Simulation summary

When Ir₂LaB₂ [I4/mmm, no. 139] is calculated with GGA-PBEsol, the net magnetization is 0.00 Bohr magnetons per atom.
We ran r²SCAN on orthorhombic barium titanium oxide and found that its net magnetization is 0.00 Bohr magnetons per atom.
When Ra₂NI [P3̄m1, no. 164] is calculated with r²SCAN+rVV10, the ΔE_f is -1.15 eV atom⁻¹.
We ran r²SCAN+rVV10 on La₃H₇ [P3̄m1, no. 164] and found that its net magnetization is 0.00 Bohr magnetons per atom.
When Li₂MoO₅H₂ [Cc, no. 9] is calculated with r²SCAN+rVV10, the atomic volume is 9.0 Å³/atom.
We ran r²SCAN on LiPdH [P4/mmm] and found that its logarithmic average phonon frequency ω_log is 37.4 meV, its r2SCAN London penetration depth λ_L in the clean limit is 40 nm, its r2SCAN superconducting coherence length in the clean limit is 1886 nm, its r2SCAN superconducting gap anisotropy on the Fermi surface is 253 % and its electron–phonon coupling constant times mean square phonon energy in r2SCAN is 1262 meV².
We ran r²SCAN on W₃TaC₄ [P6̄m2, no. 187] and found that its ΔE_f is -0.19 eV atom⁻¹.
When Y4CS3 [I4/mmm] is calculated with r²SCAN, the electron-phonon resistivity at 300 K is 26.2 μΩ cm.